First-principles data

Compound; System; Functional; Remark; Quadrupole coupling C_Q of ²H [MHz]; Field-gradient asymmetry η
reduced-density amorphous InGaZnO4 (ρ = 4.75 g cm⁻³); "H atom (neighbours In at 1.70 Å (which has 3 O); nearest O at 3.18 and 3.24 Å; H at 2.27 Å) at an O vacancy holding two H (charge 0; as two H on metals; the missing O was bonded to 2 In and 1 Ga; nearest metals Ga at 1.9 Å, In at 2.3 Å, In at 2.3 Å, In at 3.5 Å and Zn at 4.0 Å)"; r2SCAN; "such values missed their lab check, which had only other elements; a learned potential made the glass"; 0.067; 0.01
amorphous mixed oxide of indium, gallium and zinc in the atomic proportions 2:1:2; "H atom (neighbours Zn at 1.71 Å (which has 3 O), Zn at 1.73 Å (3 O); nearest O at 2.71 and 2.90 Å) at an O vacancy holding two H (charge +2; as one H on metal and a hydroxyl; the missing O was bonded to 1 In, 1 Ga and 2 Zn; nearest metals Zn at 1.8 Å, Zn at 2.0 Å, Ga at 2.2 Å, In at 2.9 Å and Zn at 3.3 Å)"; r2SCAN; "such values missed their lab check, which had only other elements; a learned potential made the glass"; -0.039; 0.89
amorphous mixed oxide of indium, gallium and zinc in the atomic proportions 1:3:6; "H atom (of a hydroxyl; nearest O at 0.975 and 2.09 Å; its O has Ga at 1.98 Å (which has 4 O), Zn at 2.07 Å (5 O), Zn at 2.10 Å (4 O)) at interstitial H (charge -1; as a hydroxyl; nearest metals Ga at 2.4 Å, Zn at 2.5 Å, Zn at 2.6 Å, Zn at 2.7 Å and Ga at 2.9 Å)"; HSE06 on r2SCAN geometries; "such values missed their lab check, which had only other elements; a learned potential made the glass; metals trap two of the electrons, and in HSE06 such forms are almost never as stable as charge +1; includes a lasting rearrangement of the glass"; 0.272; 0.05
amorphous In-Ga-Zn oxide (In:Ga:Zn = 5:1:6); "H atom (of a hydroxyl; nearest O at 0.998 and 1.63 Å; its O has Zn at 2.15 Å (which has 5 O), Zn at 2.20 Å (5 O), In at 2.25 Å (5 O), In at 2.61 Å (6 O)) at interstitial H (charge -1; as a hydroxyl; nearest metals Zn at 2.3 Å, Zn at 2.3 Å, Zn at 2.5 Å, In at 2.6 Å and Ga at 2.7 Å)"; r2SCAN; "such values missed their lab check, which had only other elements; a learned potential made the glass; it may ionize in a larger cell; metals trap two of the electrons, and in HSE06 such forms are almost never as stable as charge +1; includes a lasting rearrangement of the glass"; 0.200; 0.08
amorphous mixed oxide of indium, gallium and zinc in the atomic proportions 2:1:1; "H atom (of a hydroxyl; nearest O at 1.007 and 1.64 Å; its O has Zn at 2.00 Å (which has 5 O), In at 2.18 Å (6 O), In at 2.25 Å (6 O)) at interstitial H (charge +1; as a hydroxyl; nearest metals Ga at 2.4 Å, In at 2.5 Å, Zn at 2.6 Å, In at 2.6 Å and Zn at 3.0 Å)"; r2SCAN; "such values missed their lab check, which had only other elements; a learned potential made the glass"; 0.175; 0.05
amorphous In2O3; "H atom (neighbours In at 1.81 Å (which has 5 O), In at 2.21 Å (5 O); nearest O at 2.53 and 2.76 Å) at an O vacancy holding one H (charge +1; as H on metal; the missing O was bonded to 4 In; nearest metals In at 2.0 Å, In at 2.5 Å, In at 2.6 Å, In at 3.0 Å and In at 3.7 Å)"; HSE06 on r2SCAN geometries; "such values missed their lab check, which had only other elements; a learned potential made the glass"; 0.044; 0.45
amorphous ternary oxide containing indium and zinc in a mole ratio of 1 to 3; "H atom (neighbours Zn at 1.62 Å (which has 3 O), Zn at 1.76 Å (3 O), In at 2.20 Å (5 O); nearest O at 2.49 and 2.53 Å) at interstitial H (charge -1; as H on metal; nearest metals Zn at 1.6 Å, Zn at 1.8 Å, In at 2.2 Å, Zn at 2.6 Å and Zn at 3.4 Å)"; HSE06 on r2SCAN geometries; "such values missed their lab check, which had only other elements; a learned potential made the glass; usually not the lowest form at this charge; includes a lasting rearrangement of the glass"; 0.066; 0.54
amorphous ternary oxide containing indium and zinc in a mole ratio of 1 to 5; "H atom (neighbours Zn at 1.58 Å (which has 3 O), Zn at 1.78 Å (4 O); nearest O at 2.45 and 2.73 Å; H at 2.12 Å) at an O vacancy holding two H (charge 0; as two H on metals; the missing O was bonded to 1 In and 3 Zn; nearest metals Zn at 2.0 Å, Zn at 2.1 Å, In at 2.4 Å, Zn at 2.6 Å and Zn at 2.6 Å)"; HSE06 on r2SCAN geometries; "such values missed their lab check, which had only other elements; a learned potential made the glass"; 0.056; 0.73
amorphous mixed oxide of indium, gallium and zinc in the atomic proportions 1:1:2; "H atom (of a hydroxyl; nearest O at 0.996 and 1.71 Å; its O has Zn at 2.10 Å (which has 4 O), In at 2.18 Å (6 O), In at 2.35 Å (5 O)) at interstitial H (charge +1; as a hydroxyl; nearest metals Zn at 2.2 Å, Zn at 2.5 Å, In at 2.6 Å, In at 2.8 Å and In at 2.8 Å)"; LAK on r2SCAN geometries; "such values missed their lab check, which had only other elements; a learned potential made the glass"; 0.198; 0.07
amorphous ternary oxide containing indium and zinc in a mole ratio of 1 to 2; "H atom (of a hydroxyl; nearest O at 0.992 and 1.70 Å; its O has In at 2.11 Å (which has 4 O), In at 2.18 Å (6 O)) at an O vacancy holding two H (charge +2; as one H on metal and a hydroxyl; the missing O was bonded to 2 In and 2 Zn; nearest metals Zn at 1.9 Å, In at 2.0 Å, In at 2.3 Å, Zn at 3.0 Å and Zn at 3.5 Å)"; HSE06 on r2SCAN geometries; "such values missed their lab check, which had only other elements; a learned potential made the glass"; 0.212; 0.07
amorphous In-Ga-Zn oxide (In:Ga:Zn = 1:3:2); "H atom (neighbours Ga at 1.58 Å (which has 3 O); nearest O at 2.54 and 2.62 Å) at interstitial H (charge -1; as H on metal; nearest metals Ga at 1.6 Å, Ga at 2.5 Å, Zn at 2.8 Å, Zn at 2.9 Å and Zn at 3.4 Å)"; LAK on r2SCAN geometries; "such values missed their lab check, which had only other elements; a learned potential made the glass; usually not the lowest form at this charge; includes a lasting rearrangement of the glass"; 0.071; 0.09